Computed values

cubic Mo [Im3̄m, No. 229], Sn randomly substituted for Mo, 3.0 defects per 100 lattice sites by GGA-PBEsol -> r.m.s. atomic displacement √⟨u²⟩ relative to the lattice sites 0.04 angstrom, ε_max, largest principal strain against the volume-matched perfect crystal, in any cell, ±2 pp 0.1 %